DFT results

Within DFT-HSE06, an As_2O≡Ga• centre near the interface of Al2O3 on Ga-terminated GaAs(001) (0.8 Å into the GaAs from interface 1, the upper cation-terminated (001) face of GaAs against Al2O3, total charge 0, reaction: among the atoms of Ga-H + HF, a step that breaks Ga-H, Al-O, Al-O, O-Al and F-H and forms Ga-O, O-Al, O-Al, Al-F, Al-F, Al-O, Al-O and H-H) (remark: one path at one site in one model; a more direct path may be much lower; the start was held apart, and is no minimum; a doubtful saddle; no saddle lies above both ends; not checked against measurements) is found to have a forward activation energy of 0.00 eV.